Relaxed structures from a DFT study of interstitial Be at the perfect 60° dislocation in Si (Fd-3m)

They can include metastable forms and reference structures, such as a clean host or a free molecule. Learned potentials proposed many of the starting structures, and made any amorphous part.

The defect in the dipole's cell (BeSi576), relaxed in r2SCAN:
577
Lattice="18.2425 -18.9558 -1.0481 21.6862 18.9558 0.6063 0 0 15.3992" pbc="T T T"
Si 23.829 -0.425 -0.156
Si 17.635 -2.762 -0.053
Si 25.971 0.4 -0.135
Si 19.813 -16.196 0.005
Si 22.101 -15.401 0.02
Si 15.484 -3.598 0.01
Si 22.113 -3.569 -0.015
Si 24.324 -2.76 0.015
Si 15.46 -15.43 0.055
Si 15.625 -13.081 0.125
Si 22.268 -13.034 0.071
Si 17.832 -12.25 0.083
Si 24.544 -12.275 0.116
Si 17.885 -9.891 0.104
Si 24.591 -9.882 0.116
Si 20.097 -9.088 0.084
Si 13.5 -6.834 0.141
Si 20.049 -6.726 0.057
Si 26.845 -6.671 0.148
Si 15.643 -5.951 0.087
Si 22.261 -5.933 0.062
Si 11.301 -3.181 0.142
Si 13.535 -9.153 0.167
Si 26.85 -9.09 0.181
Si 29.103 -5.8 0.228
Si 29.113 -3.363 0.194
Si 11.335 -9.886 0.329
Si 10.897 -0.932 0.331
Si 31.538 -2.649 0.368
Si 9.127 -6.148 0.472
Si 38.785 -0.42 0.511
Si 32.237 -0.34 0.474
Si 34.502 0.397 0.528
Si 6.913 -6.792 0.589
Si 9.146 -3.861 0.582
Si 34.921 2.737 0.709
Si 4.991 -2.743 0.75
Si 30.778 3.825 0.876
Si 33.013 6.763 0.865
Si 5.434 -0.409 0.966
Si 7.71 0.309 1.038
Si 1.136 0.418 0.969
Si 30.8 6.113 0.976
Si 8.4 2.618 1.134
Si 28.596 9.856 1.117
Si 29.055 0.866 1.226
Si 28.625 3.118 1.252
Si 10.844 3.285 1.345
Si 10.841 5.738 1.302
Si 26.45 6.769 1.262
Si 13.088 9.051 1.326
Si 26.405 9.1 1.264
Si 24.299 13.077 1.338
Si 24.456 3.563 1.439
Si 17.677 5.91 1.428
Si 24.297 5.918 1.359
Si 13.095 6.627 1.365
Si 19.887 6.71 1.417
Si 19.835 9.074 1.391
Si 15.342 9.857 1.376
Si 22.045 9.879 1.355
Si 22.095 12.24 1.383
Si 15.39 12.252 1.379
Si 17.661 13.023 1.411
Si 24.456 15.427 1.412
Si 15.629 2.722 1.496
Si 22.306 2.738 1.527
Si 17.838 3.545 1.51
Si 17.828 15.391 1.463
Si 20.112 16.194 1.47
Si 13.983 -0.459 1.678
Si 20.544 -0.419 1.741
Si 16.123 0.386 1.669
Si 22.719 0.397 1.749
Si 27.18 -0.319 1.815
Si 18.743 -15.397 1.94
Si 18.762 -3.57 1.89
Si 14.382 -2.809 1.929
Si 20.947 -2.766 1.885
Si 16.502 -16.234 1.961
Si 18.92 -13.038 1.998
Si 21.161 -12.239 1.997
Si 21.216 -9.872 2.009
Si 16.792 -9.098 2.035
Si 23.455 -9.086 2.031
Si 16.738 -6.745 2.013
Si 23.42 -6.708 1.999
Si 18.923 -5.93 1.974
Si 25.657 -5.899 2.046
Si 12.369 -3.907 2.046
Si 25.55 -3.516 1.972
Si 27.791 -2.631 2.036
Si 14.569 -12.262 2.06
Si 14.607 -9.925 2.09
Si 27.975 -9.932 2.125
Si 12.437 -6.19 2.119
Si 30.235 -6.647 2.167
Si 10.234 -9.164 2.293
Si 32.52 -5.889 2.257
Si 32.642 -3.502 2.298
Si 31.181 0.695 2.304
Si 10.23 -6.864 2.358
Si 34.985 -2.761 2.352
Si 5.866 -5.965 2.537
Si 8.128 -2.953 2.542
Si 35.493 -0.429 2.45
Si 37.761 0.383 2.459
Si 5.941 -3.637 2.64
Si 31.743 2.932 2.749
Si 33.945 3.614 2.661
Si 10.851 -0.898 2.777
Si 34.048 5.944 2.762
Si 2.183 -0.388 2.893
Si 4.475 0.409 2.933
Si 29.711 6.824 2.949
Si 8.571 -0.67 2.957
Si 4.949 2.745 2.992
Si 29.696 9.127 3.017
Si 7.297 3.463 3.061
Si 7.417 5.853 3.097
Si 27.543 6.043 3.195
Si 9.708 6.59 3.205
Si 11.966 9.883 3.24
Si 25.314 9.92 3.185
Si 25.348 12.252 3.235
Si 12.154 2.621 3.325
Si 27.635 3.719 3.294
Si 14.287 5.871 3.309
Si 21.007 5.916 3.344
Si 16.52 6.689 3.341
Si 23.19 6.728 3.281
Si 16.481 9.068 3.308
Si 23.136 9.083 3.269
Si 18.717 9.864 3.314
Si 18.771 12.231 3.329
Si 21.009 13.037 3.316
Si 25.551 2.79 3.392
Si 14.402 3.49 3.387
Si 21.175 3.557 3.431
Si 21.186 15.397 3.381
Si 23.428 16.233 3.361
Si 12.697 0.303 3.506
Si 18.995 2.746 3.459
Si 17.23 -0.425 3.639
Si 19.393 0.4 3.635
Si 23.921 -0.397 3.707
Si 26.082 0.486 3.727
Si 22.115 -3.558 3.833
Si 17.642 -2.768 3.805
Si 19.814 -16.193 3.854
Si 15.455 -15.431 3.899
Si 22.098 -15.393 3.868
Si 22.267 -13.028 3.92
Si 17.834 -12.251 3.933
Si 20.099 -9.086 3.933
Si 20.052 -6.721 3.904
Si 15.643 -5.956 3.943
Si 22.266 -5.925 3.91
Si 15.494 -3.602 3.856
Si 11.226 -2.999 3.856
Si 24.331 -2.744 3.862
Si 15.623 -13.077 3.966
Si 24.542 -12.269 3.963
Si 17.886 -9.89 3.953
Si 24.592 -9.877 3.965
Si 13.542 -9.182 4.048
Si 26.849 -9.084 4.03
Si 13.513 -6.871 4.047
Si 26.842 -6.66 3.992
Si 29.082 -3.324 4.014
Si 29.092 -5.775 4.057
Si 11.335 -9.904 4.186
Si 31.505 -2.648 4.207
Si 32.051 -0.309 4.246
Si 9.139 -6.096 4.311
Si 34.394 0.407 4.344
Si 6.924 -6.753 4.432
Si 9.14 -3.797 4.407
Si 38.802 -0.428 4.366
Si 5.016 -2.745 4.612
Si 34.91 2.735 4.556
Si 33.01 6.744 4.724
Si 1.129 0.423 4.815
Si 30.798 3.785 4.756
Si 30.795 6.084 4.839
Si 5.535 -0.42 4.853
Si 7.88 0.289 4.973
Si 8.433 2.624 4.994
Si 28.599 9.894 4.964
Si 26.417 6.863 5.082
Si 26.392 9.175 5.097
Si 10.859 3.293 5.204
Si 10.848 5.741 5.157
Si 24.287 5.957 5.207
Si 13.1 6.626 5.218
Si 13.092 9.048 5.18
Si 19.833 9.079 5.236
Si 15.345 9.853 5.228
Si 22.042 9.893 5.196
Si 15.395 12.246 5.231
Si 22.095 12.251 5.228
Si 24.305 13.076 5.179
Si 15.617 2.723 5.346
Si 28.704 2.994 5.274
Si 24.439 3.604 5.294
Si 17.673 5.908 5.277
Si 19.882 6.715 5.262
Si 17.666 13.016 5.261
Si 17.835 15.381 5.313
Si 24.472 15.428 5.264
Si 20.116 16.188 5.319
Si 22.298 2.759 5.373
Si 17.832 3.541 5.364
Si 13.853 -0.502 5.503
Si 16.021 0.376 5.507
Si 20.558 -0.412 5.575
Si 22.718 0.419 5.57
Si 18.77 -3.569 5.744
Si 20.953 -2.759 5.736
Si 27.237 -0.319 5.738
Si 16.503 -16.231 5.805
Si 18.746 -15.399 5.791
Si 18.92 -13.039 5.85
Si 21.162 -12.239 5.849
Si 18.934 -5.928 5.826
Si 12.297 -3.735 5.811
Si 25.547 -3.507 5.823
Si 14.386 -2.811 5.768
Si 14.589 -12.274 5.917
Si 21.216 -9.871 5.861
Si 16.8 -9.094 5.887
Si 23.456 -9.085 5.882
Si 16.75 -6.739 5.865
Si 23.42 -6.705 5.851
Si 12.39 -6.061 5.936
Si 25.656 -5.892 5.896
Si 27.796 -2.64 5.897
Si 14.627 -9.948 5.95
Si 27.975 -9.923 5.973
Si 30.232 -6.622 6.004
Si 10.239 -9.141 6.134
Si 32.52 -5.879 6.098
Si 32.643 -3.488 6.133
Si 10.223 -6.839 6.199
Si 34.986 -2.759 6.192
Si 35.461 -0.421 6.256
Si 37.748 0.387 6.288
Si 31.346 0.66 6.261
Si 5.883 -5.949 6.393
Si 8.191 -2.946 6.416
Si 29.064 0.927 6.43
Si 5.985 -3.62 6.504
Si 33.99 3.626 6.531
Si 31.8 2.943 6.629
Si 34.067 5.952 6.619
Si 2.167 -0.391 6.724
Si 4.437 0.418 6.743
Si 4.947 2.749 6.833
Si 29.703 6.855 6.788
Si 8.774 -0.723 6.914
Si 7.297 3.478 6.901
Si 7.417 5.864 6.942
Si 29.699 9.155 6.858
Si 27.493 6.192 7.012
Si 25.308 9.953 7.036
Si 27.545 3.906 7.081
Si 9.708 6.6 7.053
Si 23.179 6.768 7.122
Si 23.13 9.115 7.114
Si 11.965 9.898 7.083
Si 25.355 12.28 7.087
Si 12.156 2.591 7.184
Si 25.538 2.808 7.223
Si 14.398 3.479 7.242
Si 14.286 5.863 7.163
Si 21.005 5.933 7.19
Si 16.519 6.685 7.193
Si 16.482 9.064 7.159
Si 18.718 9.86 7.165
Si 18.771 12.227 7.181
Si 21.009 13.031 7.168
Si 21.182 15.391 7.231
Si 23.419 16.227 7.203
Si 19.003 2.753 7.31
Si 21.182 3.576 7.285
Si 12.761 0.278 7.431
Si 17.235 -0.415 7.459
Si 23.826 -0.395 7.545
Si 19.413 0.407 7.471
Si 17.638 -2.758 7.65
Si 25.955 0.466 7.559
Si 19.818 -16.198 7.705
Si 22.104 -15.401 7.72
Si 15.487 -3.594 7.712
Si 22.119 -3.554 7.685
Si 24.329 -2.732 7.716
Si 15.48 -15.431 7.758
Si 15.632 -13.08 7.828
Si 22.271 -13.032 7.771
Si 24.546 -12.271 7.816
Si 17.838 -12.247 7.785
Si 17.889 -9.887 7.806
Si 24.594 -9.875 7.817
Si 20.101 -9.082 7.785
Si 13.502 -6.83 7.842
Si 20.054 -6.718 7.758
Si 26.846 -6.65 7.842
Si 15.645 -5.948 7.788
Si 22.267 -5.921 7.763
Si 11.304 -3.175 7.842
Si 13.539 -9.149 7.869
Si 26.851 -9.077 7.88
Si 29.101 -5.767 7.908
Si 29.106 -3.309 7.871
Si 11.337 -9.878 8.031
Si 10.897 -0.927 8.032
Si 31.543 -2.645 8.063
Si 9.131 -6.135 8.174
Si 38.793 -0.423 8.211
Si 32.221 -0.336 8.163
Si 34.497 0.395 8.222
Si 6.915 -6.771 8.29
Si 9.148 -3.851 8.283
Si 4.991 -2.743 8.449
Si 34.948 2.731 8.417
Si 30.799 3.843 8.599
Si 33.019 6.77 8.566
Si 5.435 -0.409 8.665
Si 7.711 0.31 8.737
Si 1.143 0.414 8.669
Si 30.8 6.134 8.677
Si 8.4 2.618 8.833
Si 28.595 9.881 8.819
Si 29.052 0.957 8.929
Si 26.383 6.906 8.937
Si 10.844 3.286 9.045
Si 28.603 3.267 9.02
Si 10.842 5.738 9.001
Si 24.264 5.99 9.043
Si 13.09 9.052 9.023
Si 26.376 9.208 8.957
Si 24.299 13.078 9.034
Si 24.453 3.652 9.119
Si 17.678 5.913 9.129
Si 13.096 6.628 9.064
Si 19.886 6.719 9.116
Si 19.834 9.08 9.09
Si 15.345 9.857 9.075
Si 22.043 9.89 9.056
Si 22.094 12.247 9.084
Si 15.393 12.251 9.078
Si 17.666 13.02 9.11
Si 24.456 15.427 9.109
Si 15.629 2.724 9.199
Si 22.318 2.779 9.223
Si 17.836 3.549 9.214
Si 17.832 15.388 9.163
Si 20.117 16.19 9.17
Si 13.984 -0.456 9.38
Si 20.568 -0.395 9.448
Si 16.124 0.389 9.372
Si 27.184 -0.311 9.502
Si 22.746 0.447 9.457
Si 18.752 -15.396 9.642
Si 18.773 -3.558 9.592
Si 14.384 -2.805 9.63
Si 20.961 -2.745 9.589
Si 16.514 -16.236 9.665
Si 18.926 -13.036 9.699
Si 21.166 -12.234 9.697
Si 21.221 -9.865 9.71
Si 16.795 -9.093 9.735
Si 23.461 -9.076 9.731
Si 16.744 -6.739 9.714
Si 23.429 -6.693 9.699
Si 18.93 -5.92 9.675
Si 25.666 -5.877 9.747
Si 12.371 -3.901 9.747
Si 25.561 -3.485 9.675
Si 27.814 -2.617 9.749
Si 14.572 -12.258 9.76
Si 14.61 -9.922 9.79
Si 27.975 -9.928 9.821
Si 12.441 -6.182 9.819
Si 30.234 -6.632 9.854
Si 10.242 -9.147 9.993
Si 32.522 -5.888 9.952
Si 32.643 -3.502 9.995
Si 34.988 -2.763 10.049
Si 31.188 0.711 9.994
Si 10.235 -6.849 10.06
Si 35.495 -0.431 10.142
Si 5.865 -5.958 10.241
Si 8.128 -2.949 10.244
Si 37.765 0.382 10.154
Si 5.94 -3.632 10.342
Si 33.966 3.617 10.356
Si 10.85 -0.896 10.477
Si 31.768 2.934 10.455
Si 34.051 5.945 10.463
Si 2.187 -0.394 10.595
Si 4.476 0.407 10.634
Si 8.57 -0.668 10.658
Si 4.95 2.743 10.693
Si 29.73 6.862 10.65
Si 29.703 9.161 10.719
Be 27.729 1.856 10.805
Si 7.298 3.463 10.761
Si 7.419 5.854 10.796
Si 27.502 6.285 10.86
Si 9.709 6.593 10.903
Si 11.965 9.892 10.93
Si 25.299 9.952 10.905
Si 25.341 12.275 10.947
Si 12.153 2.622 11.025
Si 25.543 2.847 11.019
Si 27.567 4.021 11.025
Si 14.288 5.873 11.009
Si 21.002 5.927 11.045
Si 16.522 6.69 11.042
Si 23.182 6.745 10.991
Si 16.483 9.07 11.009
Si 23.13 9.096 10.975
Si 18.72 9.862 11.018
Si 18.772 12.23 11.032
Si 21.012 13.034 11.023
Si 14.401 3.491 11.087
Si 21.18 3.571 11.132
Si 21.188 15.394 11.085
Si 23.431 16.225 11.065
Si 12.695 0.304 11.206
Si 19 2.751 11.159
Si 17.235 -0.423 11.339
Si 19.399 0.406 11.338
Si 23.965 -0.341 11.407
Si 22.143 -3.526 11.535
Si 17.643 -2.767 11.505
Si 26.19 0.432 11.549
Si 19.816 -16.194 11.557
Si 15.459 -15.428 11.598
Si 22.1 -15.394 11.569
Si 22.269 -13.029 11.62
Si 17.837 -12.246 11.631
Si 20.106 -9.075 11.632
Si 20.064 -6.706 11.603
Si 15.639 -5.961 11.643
Si 22.28 -5.903 11.61
Si 15.494 -3.604 11.556
Si 11.225 -2.997 11.557
Si 24.372 -2.709 11.58
Si 15.626 -13.074 11.665
Si 24.543 -12.269 11.662
Si 17.891 -9.884 11.652
Si 24.593 -9.877 11.664
Si 13.529 -9.195 11.747
Si 26.85 -9.084 11.727
Si 13.508 -6.881 11.746
Si 26.844 -6.66 11.691
Si 29.098 -3.338 11.727
Si 29.099 -5.782 11.754
Si 11.32 -9.928 11.883
Si 31.511 -2.654 11.907
Si 32.059 -0.316 11.939
Si 9.138 -6.093 12.013
Si 34.399 0.41 12.031
Si 6.923 -6.75 12.136
Si 9.139 -3.795 12.109
Si 38.801 -0.428 12.066
Si 5.015 -2.745 12.316
Si 34.917 2.736 12.255
Si 30.705 3.708 12.42
Si 32.978 6.712 12.418
Si 1.129 0.421 12.514
Si 30.76 6.021 12.532
Si 5.534 -0.421 12.556
Si 7.879 0.289 12.675
Si 8.432 2.624 12.695
Si 28.597 9.898 12.671
Si 28.638 2.726 12.8
Si 26.4 6.893 12.825
Si 26.383 9.2 12.816
Si 10.859 3.293 12.903
Si 10.848 5.743 12.856
Si 24.293 5.936 12.899
Si 13.099 6.63 12.915
Si 13.09 9.053 12.875
Si 19.834 9.075 12.943
Si 15.344 9.856 12.927
Si 22.045 9.884 12.913
Si 15.393 12.248 12.931
Si 22.095 12.244 12.938
Si 24.305 13.072 12.9
Si 15.618 2.723 13.045
Si 24.469 3.58 12.993
Si 17.674 5.908 12.98
Si 19.885 6.711 12.971
Si 17.665 13.016 12.962
Si 17.833 15.382 13.015
Si 24.471 15.425 12.975
Si 20.114 16.188 13.02
Si 22.313 2.76 13.061
Si 17.832 3.541 13.063
Si 13.851 -0.505 13.201
Si 16.018 0.375 13.205
Si 20.573 -0.409 13.269
Si 22.738 0.425 13.278
Si 18.774 -3.568 13.442
Si 20.959 -2.757 13.436
Si 16.498 -16.23 13.507
Si 18.741 -15.399 13.49
Si 18.918 -13.04 13.548
Si 21.159 -12.242 13.547
Si 23.416 -6.715 13.55
Si 18.935 -5.927 13.524
Si 12.294 -3.742 13.509
Si 25.551 -3.543 13.532
Si 14.382 -2.814 13.467
Si 27.277 -0.468 13.505
Si 14.58 -12.277 13.612
Si 14.624 -9.951 13.648
Si 21.213 -9.875 13.559
Si 16.797 -9.095 13.584
Si 23.452 -9.093 13.58
Si 16.75 -6.74 13.563
Si 12.385 -6.069 13.635
Si 25.652 -5.918 13.601
Si 27.815 -2.737 13.635
Si 27.975 -9.926 13.672
Si 30.232 -6.629 13.709
Si 10.23 -9.158 13.831
Si 32.517 -5.878 13.799
Si 32.642 -3.487 13.839
Si 10.218 -6.853 13.896
Si 34.983 -2.755 13.892
Si 35.455 -0.417 13.954
Si 37.743 0.389 13.984
Si 31.374 0.628 13.957
Si 5.882 -5.954 14.098
Si 8.189 -2.949 14.118
Si 5.984 -3.624 14.207
Si 29.108 0.751 14.223
Si 33.957 3.62 14.211
Si 31.762 2.926 14.305
Si 34.056 5.945 14.313
Si 2.164 -0.389 14.426
Si 4.435 0.419 14.444
Si 4.947 2.749 14.534
Si 29.696 6.819 14.482
Si 8.773 -0.725 14.616
Si 7.297 3.478 14.601
Si 7.416 5.864 14.642
Si 29.692 9.125 14.554
Si 27.577 3.759 14.674
Si 27.512 6.071 14.681
Si 9.708 6.598 14.752
Si 23.198 6.724 14.838
Si 23.14 9.082 14.824
Si 11.964 9.895 14.783
Si 25.318 9.926 14.774
Si 25.359 12.261 14.806
Si 12.155 2.589 14.884
Si 25.544 2.741 14.92
Si 14.397 3.48 14.94
Si 14.284 5.864 14.861
Si 21.012 5.917 14.898
Si 16.517 6.685 14.893
Si 16.479 9.064 14.86
Si 18.716 9.859 14.869
Si 18.768 12.227 14.884
Si 21.006 13.031 14.872
Si 21.179 15.391 14.933
Si 23.415 16.23 14.908
Si 19.007 2.747 15.005
Si 21.191 3.558 14.983
Si 12.759 0.276 15.129
Si 17.233 -0.419 15.152
Si 19.411 0.401 15.163
